Q: What does rev-vdW-DF2 give for an ordered monolayer of the alkyne C14H26 (R-C≡CH → RCC* + ½ H2, R = dodecyl) on clean Ni(111) (3.85 molecules per nm², 1 per cell)?
A: The number of gauche bonds in the tails is 0 per cell, the mean number of bonds to the surface is 5 per molecule and the mean bond length from the molecule's C to the surface's Ni is 1.93 Å.